V4NiGa3 (P-4m2) was studied in r2SCAN, where its largest atomic magnetic moment equals 1.14 μ_B, its saturation magnetisation μ_0M_s equals 0.00 T, its modulus of the electron spin polarization P(EF) equals 0.00 % and its energy gain of the FM state over the most stable alternative spin configuration equals -60 meV per magnetic atom. lead(II) titanate (No. 57) was studied in G0W0 with spin-orbit coupling, where its calculated bandgap equals 4.7 eV. Within r2SCAN+U, Ca5MgMn2As2F10 (No. 166) is found to have a G-modulus of 32 GPa and a Young modulus of 84 GPa. MgPNS2 (Pna21) was studied in r2SCAN+rVV10, where its formation energy per atom equals -0.9 eV/atom. TaV2In (Fm-3m) was studied in r2SCAN, where its largest atomic magnetic moment equals 2.27 μ_B, its saturation magnetisation μ_0M_s equals 0.00 T and its energy gain of the FM state over the most stable alternative spin configuration equals -440 meV per magnetic atom. SrZnSn5 (No. 9) was studied in r2SCAN, where its net magnetic moment μ equals 0.0 μB per atom. Within r2SCAN, GaRuO4 (No. 14) is found to have a net magnetic moment μ of 0.0 μB per atom. Within r2SCAN, Fe3Si5 (P-4n2) is found to have a net magnetic moment μ of 0.2 μB per atom. Within r2SCAN, AgMg2F6 (No. 12) is found to have a G-modulus of 28 GPa and a Young modulus of 75 GPa. Within PET-MAD, harmonic, on a structure that the potential relaxed and DFT didn't, SrSc2SiO6 (No. 14) is found to have a lowest zone-center optical phonon frequency (MLIP, imaginary shown as negative) of 91 cm^-1, a ML-potential frequency of the top Gamma-point phonon excluding the LO shift of 945 cm^-1, a minimum phonon frequency over cell-doubling q-points with a machine-learned interatomic potential (negative values denote imaginary frequencies) of 55 cm^-1, a wavenumber of the largest imaginary mode from a machine-learned force field (written as negative, 0 if absent) of 0 cm^-1, an upper limit of the phonon spectrum predicted by an ML potential of 984 cm^-1 and a MLIP-predicted mean phonon wavenumber of 399 cm^-1. Within diffusion Monte Carlo on cohesion (with LDA's fixed nodes), Ca3Si4 (No. 176) is found to have a diffusion Monte Carlo cohesive energy of 3.80 eV/atom. Ga2GeTe4 (No. 8) was studied in r2SCAN+rVV10, where its formation energy per atom equals -0.2 eV/atom. Zr5C4Sb (No. 166) was studied in r2SCAN, where its net magnetic moment μ equals 0.0 μB per atom. Within r2SCAN+rVV10, 1T'''-MoS2 (P31m) is found to have a calculated smallest direct gap of 0.84 eV. Within r2SCAN, Li5(B2H7)2(BH4)3 (No. 14) is found to have a V/N of 8 Å^3/atom. Ti3PtP2 (No. 51) was studied in r2SCAN+rVV10, where its crystal density equals 7.12 g/cm^3, its energy relative to the most stable decomposition products equals 98 meV atom⁻¹, its cohesive energy equals 5.80 eV/atom and its DOS(EF) equals 0.84 per eV per atom. Within r2SCAN+U+rVV10, Fe2OCl4 (No. 12) is found to have a formation energy per atom of -1.1 eV/atom. Within r2SCAN, Ba2LaAg2 (No. 51) is found to have a V/N of 37 Å^3/atom. Within r2SCAN, Ga2SiO5 (No. 9) (nonmagnetic calculation) is found to have a calculated smallest direct gap of 3.55 eV. ZrV2O6 (No. 12) was studied in r2SCAN+U, where its calculated bandgap equals 1.3 eV. Within r2SCAN, YMnNi4 (F-43m) is found to have a calculated bandgap of 0.0 eV. Within r2SCAN, Sc4ZrN2 (R3m) is found to have a largest atomic magnetic moment of 0.33 μ_B, a saturation magnetisation μ_0M_s of 0.06 T, a modulus of the electron spin polarization P(EF) of 18 % and an energy gain of the FM state over the most stable alternative spin configuration of 9 meV per magnetic atom. Sc2WN4 (Imma) was studied in r2SCAN+rVV10, where its crystal density equals 6.35 g/cm^3, its energy relative to the most stable decomposition products equals 32 meV atom⁻¹ and its cohesive energy equals 6.63 eV/atom. Within r2SCAN, Cr3TaS8 (P-6m2) is found to have a largest atomic magnetic moment of 1.78 μ_B, a saturation magnetisation μ_0M_s of 0.03 T and a modulus of the electron spin polarization P(EF) of 26 %.